First-principles data

ωB97X-D3(BJ) run on gaseous OsO3F⁻, singlet, anion of: fluorotrioxoosmium finished: ∠(O–Os–O)_max = 136 degrees